First-principles data

| formula | space group | system | theory | remark | result |
|---|---|---|---|---|---|
| w-AlN | - | Zr substitutional on Al paired with a Zr substitutional on Al (Zr_{Al}–Zr_{Al}) | HSE | - | μ_spin(q = +2) 0 μ_B; μ_spin(q = +1) 1 μ_B; μ_spin(q = -1) 1 μ_B; μ_spin(q = -2) 0 μ_B |
| diamond cubic Si | - | substitutional Sn impurity paired with an interstitial F atom (Sn_{Si}–F_{i}) | HSE | - | μ_spin(q = +1) 0 μ_B; μ_spin(q = -1) 0 μ_B |
| monoclinic ZrO2 | P21/c | C on O's site next to Si on Zr's site | HSE | - | μ_spin(q = +4) 0 μ_B; μ_spin(q = +3) 1 μ_B; μ_spin(q = +2) 0 μ_B; μ_spin(q = -2) 0 μ_B |
| beta-Si3N4 | - | Si vacancy paired with an interstitial O atom (V_{Si}–O_{i}) | HSE | v_Si–O_i(+2) can rearrange into a lower defect; v_Si–O_i can rearrange into a lower defect | μ_spin(q = +2) 0 μ_B |
| cubic Y2O3 | Ia-3, #206 | F substitutional on O paired with a Ge substitutional on Y (F_{O}–Ge_{Y}) | HSE | - | μ_spin(q = +2) 0 μ_B; μ_spin(q = 0) 0 μ_B; μ_spin(q = -1) 1 μ_B; μ_spin(q = -2) 0 μ_B |
| fluorite CaF2 | - | La substitutional on Ca paired with an interstitial H atom (La_{Ca}–H_{i}) | HSE | the host may rearrange around La_Ca–H_i(-2); another spin is within 0.1 eV | μ_spin(q = -2) 0 μ_B |
| α-Al2O3 | R-3c, #167 | N substitutional on O paired with a Si substitutional on Al (N_{O}–Si_{Al}) | HSE | another spin is within 0.1 eV | μ_spin(q = +2) 0 μ_B |
| HfSiO4 | I41/amd | F on O's site next to a vacancy of Si | HSE | the host may rearrange around F_O–v_Si(0); F_O–v_Si can rearrange into a lower defect | μ_spin(q = 0) 1 μ_B |